Calculated properties

## cubic perovskite TiCaO<sub>3</sub>
derived from HSE06 under pressure (with r²SCAN's cells and pressures) results
−Δ(E<sub>g</sub>,dir − E<sub>g</sub>) at ΔV/V = +1% (HSE06): -3.7 meV